DFT results

RbLiZnF<sub>6</sub> (#149), uniaxially strained by +1.5% along [0001] by DFT-LDA (remark: without LO-TO splitting) => highest-frequency Γ mode without LO–TO splitting 507 cm⁻¹
MnAg<sub>2</sub> (#129) by GGA-PBEsol (remark: not the ground state) => second-order elastic constant C<sub>33</sub> 147.8 GPa, second-order elastic constant C<sub>44</sub> 63.09 GPa, highest spin moment of any atom 3.232 Bohr magnetons, Voigt-Reuss-Hill Poisson ratio ν<sub>VRH</sub> 0.325, longitudinal wave velocity of the polycrystalline aggregate 4.351 km s⁻¹, speed of sound (shear waves, polycrystal) 2.216 km s⁻¹
ZnHgTeSe (#8) by PET-MAD-S 1.6 (machine-learned potential) => volume per atom 28.7 Å3/atom
Ba<sub>2</sub>SiS<sub>4</sub> (#11) by SevenNet-l3i5 (machine-learned potential) (remark: without LO-TO splitting) => highest-frequency Γ mode without LO–TO splitting 499 cm⁻¹
Ta<sub>2</sub>HfW<sub>3</sub> (#65) by MACE-MPA-0 (machine-learned potential) => volume per atom 17.5 Å3/atom
RbSnP (#160) by PBEsol on HSE06 bands + SOC => electron mobility (directional average, 300 K) 756.5 cm²/(V s), μ<sub>e</sub> in the basal plane at 300 K 853.2 cm²/(V s), electron mobility parallel to c at 300 K 563.3 cm²/(V s), direction-averaged hole drift mobility at 300 K 66.09 cm²/(V s), basal-plane hole mobility at 300 K 21.26 cm²/(V s), 300 K hole mobility along the crystallographic c axis 155.7 cm²/(V s)
Be<sub>3</sub>HgTe<sub>4</sub> (#215), +3% isotropic strain within the (110) plane by r²SCAN => total energy per atom referenced to zero strain 15.05 meV per atom, average in-plane stress (tensile positive) 3.042 GPa
YInSc<sub>2</sub>Al<sub>2</sub>N<sub>6</sub> (#8) by HSE => average distance between Y and its 6 nearest neighbours 2.337 Å, average distance between In and its 6 nearest neighbours 2.297 Å
V3Te (Pm-3n) by DFT-LDA => volume per atom 13.9 Å3/atom
ThNCl (#166) by r²SCAN => volume per atom 22.9 Å3/atom
TiPdSi (#189) by SCAN+rVV10 => D(E) averaged from about 0.2 eV below to about 0.2 eV above E<sub>F</sub> 0.507 states/eV per atom
Fe<sub>2</sub>PdPtNi<sub>4</sub>B<sub>4</sub> (#38) by PET-OMat-S (machine-learned potential) => highest Gamma-point phonon wavenumber of the calculated cell 526.7 cm⁻¹, ΔE<sub>mix</sub> vs. Fmm2 FePdNi<sub>2</sub>B<sub>2</sub> and Fmm2 FePtNi<sub>2</sub>B<sub>2</sub> -0.993 meV per atom